When wurtzite GaN co-doped with Zn (25% of cation sites) and Mo (8.33% of cation sites) (σ = 0, Ga32Zn12Mo4N48 SQS (one configuration), lowest path found for P reversal of 48 f.u., no constraint on the path) is calculated with DFT-PBEsol (remark: not checked against measurements; an electronic state is unsure; a structure has almost no gap, so the k-mesh may be too coarse), the ferroelectric switching barrier is 94.1 meV per formula unit.

When a top Hf atom (originally bonded to 6 F) carrying 1 OH (the surface has 1 F fewer) on HfF4(100) slab (1.52 nm² surface cell) is calculated with r2SCAN+rVV10, the QTAIM charge of the Hf atom is 2.89 e, the total Bader charge on the ligands is -0.65 e, the distance the Hf atom is displaced outwards is 0.00 Å, the length of the shortest bond between Hf and a surface atom is 2.02 Å and the number of remaining Hf–surface bonds is 4.

We ran DFT-r2SCAN on a Ta substitutional on Pd (Ta_Pd) in Pd2Si (space group P-62m) (most favorable crystallographically distinct site, rich conditions limited only by the pure elements or spontaneous vacancies, no other intermetallics or compounds included) (remark: not checked against measurements) and found that its solution energy of Ta under Pd-rich conditions, relative to bulk Ta is 1.15 eV and its solution energy of Ta under Si-rich conditions, relative to bulk Ta is 0.11 eV.

When an ordered monolayer of the phosphonic acid C12H11O3P (R-PO(OH)2 → RPO3H* + H*, R = biphenyl-4-yl, H* on a surface anion) on bare wurtzite ZnO(10-10) (2.98 molecules per nm², 1 per cell) is calculated with rev-vdW-DF2 (remark: this kind of calculation missed its lab check; such tilts were far too large), the chain tilt θ_t away from the perpendicular to the surface is 44 deg.